compound; symmetry; case; functional; remark; result
amorphous In2O3; -; O atom (bonded to 4 In at 2.04 to 2.38 Å), defect-free, quenched sample 5; LAK on r2SCAN geometries; "such values missed their lab check; a learned potential made the glass"; ¹⁷O quadrupole coupling constant (C_Q) 3.32 MHz
a single W adatom on W(110) with Zr in a quarter of its top layer; -; -; DFT-PBEsol; "the same calculation in r2SCAN+rVV10 missed its lab check on metal adatoms; the added element's arrangement is assumed"; E_ads (vs. isolated atom, negative = bound) -7.643 eV
ScAl intermetallic; #221; Cd diffusion by exchange with a vacancy, substitutional on the Al site, paired with V_Al; RPBE on r2SCAN geometries; "not checked against measurements; the whole cell distorts, so it may depend on the cell's size; an upper bound; activation energies built on it missed their lab check"; "migration barrier in all three dimensions 2.44 eV; E_saddle,max (solute hops) − E_min (solute–vacancy pair) 2.19 eV"
the reaction 2 Ni(CH2CHCH2)Cp(g) + 31 Al(CH3)2Cl(g) → Ni2Al3(s) + 25/2 AlCp(g) + 31/2 Al(CH3)Cl2(g) + 97/2 H2(g); -; -; CCSD(T) with measured sublimation enthalpies and rev-vdW-DF2's formation energy of the solid; -; Δ_rH(298 K) 31.34 eV
F2 adsorbed on Si(111), with one CH3 on each top Si atom; -; coverage 0.87 per nm², reacted: split into CH3F (with CH3 from the surface, unbound) and F (on Si), 1 F-F bond opened; r2SCAN+rVV10; not checked against measurements; reaction energy for chemisorption from the gas, with reaction at the surface (negative = exothermic) -6.05 eV
NbC; Fm-3m; Cl trapped at a vacancy of C; PBEsol on rescaled r2SCAN geometries; "not checked against measurements; the small cell strains the interstitial, raising its energy"; "common logarithm of the vacancy content per matrix atom that puts half of the Cl in Cl–vacancy complexes at 100 °C -62.4; common logarithm of the vacancy content per matrix atom that puts half of the Cl in Cl–vacancy complexes at 400 °C -34.1; common logarithm of the vacancy content per matrix atom that puts half of the Cl in Cl–vacancy complexes at 800 °C -20.9"
indium gallium oxide (amorphous, 1 In per 2 Ga); -; "O atom (bonded to 3 In; 2.77 Å from the defect) at an O vacancy holding two H (charge 0; as two H on metals; the missing O was bonded to 2 Ga; nearest metals Ga at 1.7 Å, Ga at 1.9 Å, Ga at 2.6 Å, In at 3.4 Å and In at 3.5 Å)"; DFT (r2SCAN); "not checked against measurements; a learned potential made the glass; includes a lasting rearrangement of the glass; with the core hole its sign may differ"; "ΔE_B(O 1s, initial state) with respect to the pristine-film O average -0.40 eV; O 1s binding energy shift without final-state effects, relative to the same atom in the absence of the defect 0.03 eV"
bare TiSi2 (001) substrate (C54 phase); -; Cl atom (bonded to Ti of the surface) of reacted TaCl5 (split into Cl4Ta (on Si and Ti) and Cl (on Ti)), θ = 0.64 nm⁻²; PBEsol ΔSCF on r2SCAN+rVV10 geometries; "not checked against measurements; the thin slab distorts; the surface is metastable, as it has a lower form; other products may be lower"; ΔE_B(Cl 2p3/2) + Φ(adsorbate-free surface), relative to the average over 5 Cl bonded to Ta in gaseous TaCl5 -3.99 eV
wurtzite aluminum nitride; #186; Co_i defect, defects of charge -1, no scattering by free electrons or holes, mean over crystal directions; HSE06 (partly with r2SCAN force constants) + T-matrix and Boltzmann transport; "the same calculation in r2SCAN missed its lab check on dopants that give free carriers; the defect's scattering is probably a little low; from a small supercell, whose images affect the defect strongly"; "k_L (300 K, defect conc. 1e17 cm⁻³) 339 W/(m·K); phononic thermal conductivity at room temperature with 1 × 10¹⁸ defects per cubic centimeter 330 W/(m·K); κ_L at room temperature with 1 × 10¹⁹ defects/cm³ 272 W/(m·K); κ_L at room temperature with 1 × 10²⁰ defects/cm³ 138 W/(m·K); lattice part of the thermal conductivity at room temperature with 1 × 10²¹ defects per cm³ 46.3 W/(m·K)"
diamond (carbon); -; H_i–S_C pair, net magnetization 0 μB (q = +1), 1 μB (q = 0); DD-r2SCAN; "from an extrapolated curve; such barriers missed their lab check, and real ones can be far lower"; classical electron capture barrier at charge +1 from the configuration coordinate diagram 1.17 eV
B1 magnesium oxide; -; Au_Mg defect, charge 0, spin 1/2, about D4h symmetry, nucleus: Mg with 6 O at 2.04 to 2.11 Å, 4.24 Å from the atom with the most spin, mean of 4 alike; hybrid DFT (HSE06); the isotropic part lacks core polarization; "isotropic HFCC of magnesium-25 -3.07 MHz; b(²⁵Mg) = (A∥ − a)/2 -0.44 MHz"
beta-Ga2O3; C2/m; Au on Ga's site, charge -1, spin 1/2, on the Ga site with 6 O at a mean 2.00 Å, about C1 symmetry, nucleus: Au with 5 O at 2.09 to 2.42 Å, part of the defect and with the most spin; DD-PBE0 on HSE06 geometries; -; Voronoi atomic spin population ρ 0.590 electrons